{"compound": "TiSiC₂", "space_group": "P3m1", "system": "Nb-for-Ti substitution (NbTi) (site 2 of 3), on 1 of 9 sublattice sites", "method": "GGA-PBEsol", "remark": "doubtful", "total magnetic moment per cell [Bohr magnetons]": 0.994}
{"compound": "Ti2SeS", "space_group": "Imm2", "method": "GGA-PBE", "remark": "doubtful: the average over energy may be far from the value at the Fermi level itself, and can even change the other way", "density of states within about 0.4 eV of the Fermi energy [states/eV per atom]": 0.377}
{"compound": "PtAuSn8", "space_group": "C222", "system": "(100) surface, 9.7 Å film", "method": "PET-MAD-S 1.6 (machine-learned potential)", "remark": "doubtful: the cells may differ in a second way, such as a distortion that only some of them made, so their differences needn't come from the stated change", "surface energy σ [J/m²]": 0.57}
{"compound": "ScMnAu4", "space_group": "C2/m", "system": "(010) surface, 7.2 Å film", "method": "GGA-PBE", "WF [eV]": 4.04}
{"compound": "HfZrO4", "space_group": "P-4m2", "system": "N substituting for O (10-fold site), 12.5% N", "method": "HSE06@PBE", "remark": "doubtful", "computed max. energy gap near E_F [eV]": 1.859}
{"compound": "ordered Mg₀.₅Cd₀.₅", "space_group": "P3m1", "system": "biaxially strained by +1.5% in the (0001) plane", "method": "WC", "density of states within about 0.4 eV of the Fermi energy [states/eV per atom]": 0.374}
{"compound": "Mo₄S₆SeTe", "space_group": "P3m1", "system": "neutral interstitial Se (Seᵢ), 36-atom host supercell", "method": "GFN1-xTB (tight binding)", "computed max. energy gap near E_F [eV]": 0.289, "computed ε(lowest unoccupied) − ε(highest occupied) [eV]": 0.289}
{"compound": "InAl2BSb4", "space_group": "R3m", "system": "(11-20) surface, 6.3 Å film", "method": "r²SCAN", "remark": "doubtful: it includes the strain energy of another functional's geometry", "surface energy σ [J/m²]": 0.39}
{"compound": "orthorhombic NiSi", "space_group": "Pnma", "system": "(001)-oriented surface, 11.3 Å thick", "method": "PET-OMat-S (machine-learned potential)", "surface energy σ [J/m²]": 1.81}
{"compound": "GeSi9", "space_group": "Cm", "system": "In substituting for Si (site 1 of 9), 1 in 27", "method": "revPBE", "computed ε(lowest unoccupied) − ε(highest occupied) [eV]": 0.000}
{"compound": "NaInF₄", "space_group": "R-3m", "system": "(11-20)-oriented surface, 5.8 Å thick", "method": "HSE06@PBE", "computed direct gap E_g,dir [eV]": 6.668}
{"compound": "Al₂B₃As₅", "space_group": "R3m", "method": "PET-OMAD-S (machine-learned potential)", "ΔH_f [eV/atom]": 0.03}
{"compound": "NaInW₂O₈", "space_group": "P2", "system": "neutral vacancy on the O sublattice (VO) (site 4 of 4), 24-atom host supercell", "method": "LDA", "largest displacement magnitude among host-lattice atoms [Å]": 0.423}
{"compound": "CaRh2", "space_group": "Fd-3m", "system": "Pd substituting for Rh, 1 in 16", "method": "GGA-PBE", "density of states within about 0.4 eV of the Fermi energy [states/eV per atom]": 0.982}
{"compound": "ordered Mg₀.₅Zn₀.₅Te", "space_group": "P3m1", "system": "As-for-Te substitution (AsTe) (site 5 of 6), doped with 5.56% arsenic", "method": "GGA-PBEsol", "a [Å]": 4.368, "lattice parameter c [Å]": 21.93, "average nearest-neighbor distance at the 4-coordinate dopant site [Å]": 2.513, "volume change per atom [%]": -1.277}
{"compound": "Sn3TiS4Se4", "space_group": "P3m1", "system": "Sc substituting for Sn (site 3 of 3), 1 in 12", "method": "r²SCAN+D3(BJ)", "remark": "doubtful: the moment doesn't fit the electron count, so bands are partly filled on this k-mesh", "total magnetic moment per cell [Bohr magnetons]": 0.547, "highest spin moment of any atom [Bohr magnetons]": 0.043}